Computed values

Ca2LaTaO6 (R-3) by PBEsol → elastic tensor component C13 75.63 GPa, elastic tensor component C33 193.7 GPa, elastic tensor component C44 59.30 GPa, Poisson's ratio (Voigt–Reuss–Hill average) 0.295, polycrystalline P-wave velocity 6.151 km/s, aggregate shear-wave velocity VS 3.317 km/s
Eu2ZnH6 (P-3m1) by PBEsol → elastic tensor component C13 34.08 GPa, elastic tensor component C33 119.3 GPa, elastic tensor component C44 46.97 GPa, maximum site-projected spin moment 6.662 Bohr magnetons, Poisson's ratio (Voigt–Reuss–Hill average) 0.201, polycrystalline P-wave velocity 4.320 km/s
Ba2OPo (P4/nmm) by r2SCAN → elastic tensor component C13 13.01 GPa, elastic tensor component C33 68.40 GPa, elastic tensor component C44 10.66 GPa, Poisson's ratio (Voigt–Reuss–Hill average) 0.298, polycrystalline P-wave velocity 3.084 km/s, aggregate shear-wave velocity VS 1.654 km/s
BaLa2Pt (R-3m) by PBEsol → elastic tensor component C13 10.56 GPa, elastic tensor component C33 32.53 GPa, elastic tensor component C44 6.60 GPa, Poisson's ratio (Voigt–Reuss–Hill average) 0.330, polycrystalline P-wave velocity 2.146 km/s, aggregate shear-wave velocity VS 1.081 km/s
Y2MnZn4Ga3 (P-4m2) by PBEsol → elastic tensor component C13 69.82 GPa, elastic tensor component C33 137.2 GPa, elastic tensor component C44 55.55 GPa, maximum site-projected spin moment 3.445 Bohr magnetons, Poisson's ratio (Voigt–Reuss–Hill average) 0.284, polycrystalline P-wave velocity 4.670 km/s
SrNiSeO6 (P312) by PBEsol → elastic tensor component C13 64.14 GPa, elastic tensor component C33 148.8 GPa, elastic tensor component C44 47.38 GPa, Poisson's ratio (Voigt–Reuss–Hill average) 0.291, polycrystalline P-wave velocity 6.303 km/s, aggregate shear-wave velocity VS 3.423 km/s
Sr2TeBr2 (R-3m) by rev-vdW-DF2 → elastic tensor component C13 10.78 GPa, elastic tensor component C33 19.66 GPa, elastic tensor component C44 7.94 GPa, Poisson's ratio (Voigt–Reuss–Hill average) 0.270
CdHg2ZnTe4 (P-4m2) by r2SCAN → elastic tensor component C13 36.01 GPa, elastic tensor component C33 55.52 GPa, elastic tensor component C44 21.74 GPa, Poisson's ratio (Voigt–Reuss–Hill average) 0.334, polycrystalline P-wave velocity 3.069 km/s, aggregate shear-wave velocity VS 1.532 km/s
RuPt6Ni (P4/mmm), on the lattice of RuIr6Ni by r2SCAN → elastic tensor component C13 260.2 GPa, elastic tensor component C33 410.6 GPa, elastic tensor component C44 152.9 GPa, Poisson's ratio (Voigt–Reuss–Hill average) 0.333, polycrystalline P-wave velocity 4.943 km/s, aggregate shear-wave velocity VS 2.474 km/s
Li2MgCdSb2 (P-4m2) by r2SCAN → elastic tensor component C13 26.34 GPa, elastic tensor component C33 70.60 GPa, elastic tensor component C44 31.47 GPa, Poisson's ratio (Voigt–Reuss–Hill average) 0.227, polycrystalline P-wave velocity 4.191 km/s, aggregate shear-wave velocity VS 2.489 km/s
WRh2Al (P4/mmm) by LDA → elastic tensor component C13 201.6 GPa, elastic tensor component C33 397.1 GPa, elastic tensor component C44 184.1 GPa, Poisson's ratio (Voigt–Reuss–Hill average) 0.266, polycrystalline P-wave velocity 6.141 km/s, aggregate shear-wave velocity VS 3.467 km/s
K2GaH5 (P4/mmm) by r2SCAN → elastic tensor component C13 12.62 GPa, elastic tensor component C33 63.67 GPa, elastic tensor component C44 17.62 GPa, Poisson's ratio (Voigt–Reuss–Hill average) 0.216, polycrystalline P-wave velocity 4.523 km/s, aggregate shear-wave velocity VS 2.724 km/s
MgCd5Se2Te4 (P3m1) by GAM → elastic tensor component C13 19.46 GPa, elastic tensor component C33 57.78 GPa, elastic tensor component C44 10.88 GPa, Poisson's ratio (Voigt–Reuss–Hill average) 0.322, polycrystalline P-wave velocity 3.159 km/s, aggregate shear-wave velocity VS 1.618 km/s
SrBa2As2 (P-3m1) by r2SCAN → elastic tensor component C13 23.56 GPa, elastic tensor component C33 40.80 GPa, elastic tensor component C44 20.36 GPa, Poisson's ratio (Voigt–Reuss–Hill average) 0.328, polycrystalline P-wave velocity 3.284 km/s, aggregate shear-wave velocity VS 1.660 km/s
NaAlSiSe4 (I-4) by PBEsol → elastic tensor component C13 17.96 GPa, elastic tensor component C33 24.07 GPa, elastic tensor component C44 16.49 GPa, Poisson's ratio (Voigt–Reuss–Hill average) 0.278, polycrystalline P-wave velocity 3.244 km/s, aggregate shear-wave velocity VS 1.798 km/s
NaHSe (P4/nmm) by BEEF-vdW (remark: doubtful: it relaxed to a cell whose proportions differ from the given one's by over 8%) → elastic tensor component C13 3.30 GPa, elastic tensor component C33 7.77 GPa, elastic tensor component C44 1.81 GPa, optical transition energy (median) 6.964 eV, Poisson's ratio (Voigt–Reuss–Hill average) 0.250, polycrystalline P-wave velocity 2.572 km/s
Ti2TaAl (P4/mmm) by PBEsol → elastic tensor component C13 101.1 GPa, elastic tensor component C33 188.2 GPa, elastic tensor component C44 86.60 GPa, Poisson's ratio (Voigt–Reuss–Hill average) 0.319
MgCdHg2S4 (R3m) by r2SCAN → elastic tensor component C13 41.64 GPa, elastic tensor component C33 92.16 GPa, elastic tensor component C44 14.49 GPa, Poisson's ratio (Voigt–Reuss–Hill average) 0.371, polycrystalline P-wave velocity 3.824 km/s, aggregate shear-wave velocity VS 1.733 km/s
W2FePt9 (P4/mmm) by PBEsol → elastic tensor component C13 237.4 GPa, elastic tensor component C33 368.3 GPa, elastic tensor component C44 132.0 GPa, maximum site-projected spin moment 3.205 Bohr magnetons, Poisson's ratio (Voigt–Reuss–Hill average) 0.338, polycrystalline P-wave velocity 4.556 km/s
chalcopyrite AgAlSe2 by r2SCAN → elastic tensor component C13 51.84 GPa, elastic tensor component C33 69.83 GPa, elastic tensor component C44 21.43 GPa, Poisson's ratio (Voigt–Reuss–Hill average) 0.365, polycrystalline P-wave velocity 4.101 km/s, aggregate shear-wave velocity VS 1.893 km/s
Ti2Au2AlTl (P-4m2) by PBEsol → elastic tensor component C13 99.07 GPa, elastic tensor component C33 166.5 GPa, elastic tensor component C44 56.01 GPa, Poisson's ratio (Voigt–Reuss–Hill average) 0.330, polycrystalline P-wave velocity 4.255 km/s, aggregate shear-wave velocity VS 2.144 km/s
MnRu5Ga4 (P4/mmm), on the lattice of MnCo5Ga4 by r2SCAN → elastic tensor component C13 330.4 GPa, elastic tensor component C33 609.5 GPa, elastic tensor component C44 216.7 GPa, maximum site-projected spin moment 2.765 Bohr magnetons, Poisson's ratio (Voigt–Reuss–Hill average) 0.315, polycrystalline P-wave velocity 7.376 km/s
La2ScTe (R-3m) by HSE06 → elastic tensor component C13 27.61 GPa, elastic tensor component C33 69.08 GPa, elastic tensor component C44 34.08 GPa, Poisson's ratio (Voigt–Reuss–Hill average) 0.255, polycrystalline P-wave velocity 3.593 km/s, aggregate shear-wave velocity VS 2.062 km/s
CaCoAgSi2 (I-4m2) by PBEsol → elastic tensor component C13 82.41 GPa, elastic tensor component C33 179.6 GPa, elastic tensor component C44 60.82 GPa, maximum site-projected spin moment 0.607 Bohr magnetons, Poisson's ratio (Voigt–Reuss–Hill average) 0.292, polycrystalline P-wave velocity 5.713 km/s
Al5PAs2Sb2 (I-4m2), constrained to the Ga5PAs2Sb2 lattice by PBEsol → elastic tensor component C13 54.68 GPa, elastic tensor component C33 100.6 GPa, elastic tensor component C44 44.75 GPa, Poisson's ratio (Voigt–Reuss–Hill average) 0.287, polycrystalline P-wave velocity 5.556 km/s, aggregate shear-wave velocity VS 3.038 km/s
Fe2Ir4GaAl (P4/mmm) by r2SCAN+rVV10 → elastic tensor component C13 223.7 GPa, elastic tensor component C33 314.6 GPa, elastic tensor component C44 145.3 GPa, maximum site-projected spin moment 3.419 Bohr magnetons, orbital moment m_orb of the most strongly magnetic element 0.063 Bohr magnetons, Poisson's ratio (Voigt–Reuss–Hill average) 0.338
MgCo2Pb (P4/mmm), on the lattice of MgCo2Sn by PBEsol → elastic tensor component C13 148.4 GPa, elastic tensor component C33 230.8 GPa, elastic tensor component C44 100.0 GPa, maximum site-projected spin moment 0.000 Bohr magnetons, Poisson's ratio (Voigt–Reuss–Hill average) 0.305, polycrystalline P-wave velocity 5.024 km/s
ScMnPb (P4/nmm) by LDA → elastic tensor component C13 67.76 GPa, elastic tensor component C33 150.4 GPa, elastic tensor component C44 21.85 GPa, maximum site-projected spin moment 2.173 Bohr magnetons, MAE per atom (> 0 for easy axis) 1.064 meV per atom, MAE per unit volume (positive for easy-axis anisotropy) 9.016 MJ/m³
Ba2PtCoSb2 (P-6m2) by PBEsol → elastic tensor component C13 31.18 GPa, elastic tensor component C33 72.72 GPa, elastic tensor component C44 25.44 GPa, maximum site-projected spin moment 1.359 Bohr magnetons, Poisson's ratio (Voigt–Reuss–Hill average) 0.317, polycrystalline P-wave velocity 3.468 km/s
BiBr3 (R-3) by rVV10 → elastic tensor component C13 7.92 GPa, elastic tensor component C33 21.50 GPa, elastic tensor component C44 6.67 GPa, Poisson's ratio (Voigt–Reuss–Hill average) 0.297
RbLiCdSe2 (I-4m2) by r2SCAN → elastic tensor component C13 12.66 GPa, elastic tensor component C33 39.50 GPa, elastic tensor component C44 8.46 GPa, Poisson's ratio (Voigt–Reuss–Hill average) 0.271, polycrystalline P-wave velocity 3.083 km/s, aggregate shear-wave velocity VS 1.727 km/s
HfCr4Ga3 (P4/mmm) by PBEsol → elastic tensor component C13 96.39 GPa, elastic tensor component C33 180.9 GPa, elastic tensor component C44 98.75 GPa, maximum site-projected spin moment 2.513 Bohr magnetons, Poisson's ratio (Voigt–Reuss–Hill average) 0.280, polycrystalline P-wave velocity 5.097 km/s